PBEsol+D3 gives the point defect Ga_B in boron nitride (space group F-43m) (1 in 27) (remark: doubtful: it includes the strain energy of another functional's geometry) a ΔE_sub of 5.2 eV.
PET-OMat-S+D3(BJ) (machine-learned potential) predicts that Na2PtI6 (space group R-3) has a formation enthalpy of -0.9 eV atom⁻¹.
LAK predicts that BaAu2GaGe (space group I-4m2) (remark: doubtful: it includes the strain energy of another functional's geometry) has a formation enthalpy of -0.5 eV atom⁻¹.
r²SCAN predicts that Ba2CuZn (space group P63/mmc) has a density of states N(E) averaged over approximately E_F ± 0.2 eV of 0.860 states/eV per atom.
HISS predicts that a nanosheet of CrPS3Te (space group C2/m) (2 layers) has an ionization energy of 6.7 eV.
PET-OMat-S (machine-learned potential) predicts that SrPtAl2 (space group R-3m) has a volume of 23 A^3/atom.
LDA gives a Ca2AsH(100) slab (space group P4/nmm) (10.9 Å film) a conduction band minimum below the vacuum level of 2.2 eV.
SOGGA11 gives YCuSnS3 (space group Ama2) a m_h* (harmonic average over directions) of 0.696 mₑ and a median photon energy hν for optical transitions of 4.018 eV.